When Ca on Zr's site next to Cl on O's site in monoclinic ZrO2 (space group P21/c) (charge 0, spin 1/2, on the O site with 3 Zr at a mean 2.09 Å, about C1 symmetry, nucleus: Zr with 6 O at 2.06 to 2.19 Å and 1 Cl at 2.48 Å, 4.42 Å from the atom with the most spin) is calculated with DFT-HSE06 (remark: this charge is never the stable one; the isotropic part lacks core polarization), the ⁹¹Zr anisotropic hyperfine coupling constant b (A∥ = a + 2b) is -0.67 MHz.